CaGa2O4 (P21/m) / HSE06 hybrid DFT / calculated energy gap: 5.10 eV
PaCu4Al8 (I4/mmm) / r2SCAN meta-GGA / net spin moment: 0.00 μ_B/atom
Eu2Ir2Br (P-6m2) / r2SCAN meta-GGA (remark: the magnetic order is undecided) / net spin moment: 2.57 μ_B/atom
CuAlSeS (Pmc21) / r²SCAN+rVV10 / net spin moment: 0.00 μ_B/atom